{"compound": "ordered In0.5Ga0.5Se", "space_group": "P3m1", "system": "+1.5% (0001) biaxial strain, out-of-plane dimension fixed", "method": "r²SCAN+D3(BJ)", "mean nearest-neighbour distance [Å]": 2.561, "shortest Se–neighbor distance in the first coordination shell [Å]": 2.514, "distance from Se to its farthest first-shell neighbor [Å]": 2.627}
{"compound": "CuCoFe2", "space_group": "I4/mmm", "method": "r2SCAN meta-GGA", "remark": "doubtful: it includes the strain energy of another functional's geometry", "configurational energy (Pmmm ordering taken as zero) [meV per atom]": -42.81}
{"compound": "ordered CdSe0.2Te0.8", "space_group": "I4/mmm", "method": "rev-vdW-DF2", "E_f [eV/atom]": -0.4}
{"compound": "WHfLi2O6", "space_group": "R3", "system": "using the Li2TiWO6 cell parameters", "method": "optB88-vdW", "remark": "doubtful", "electron effective mass m* [m_0]": 1.56}
{"compound": "Al3ScC3", "space_group": "P63/mmc", "system": "uniaxially strained by +1% along [0001]", "method": "DFT-LDA", "elastic strain energy [meV per atom]": 1.037, "axial stress under uniaxial loading (tensile positive) [GPa]": 3.014}
{"compound": "Ag2O", "space_group": "P-3m1", "system": "using the Ag2F cell parameters", "method": "DFT (PBE)", "elastic stiffness coefficient c13 [GPa]": 30.36, "elastic stiffness coefficient c33 [GPa]": 71.50, "elastic stiffness coefficient c44 [GPa]": 10.30, "Poisson's ratio (Voigt–Reuss–Hill average)": 0.355, "polycrystalline longitudinal sound velocity [km s⁻¹]": 3.003, "speed of sound (shear waves, polycrystal) [km s⁻¹]": 1.425}
{"compound": "PtHfTe4", "space_group": "P2/m", "system": "at 1 GPa", "method": "rVV10", "atomic volume [Å3/atom]": 29}
{"compound": "Zn3Cd2MgO6", "space_group": "Cm", "method": "MACE-MPA-0+D3(BJ) (machine-learned potential)", "bulk elastic modulus [GPa]": 116}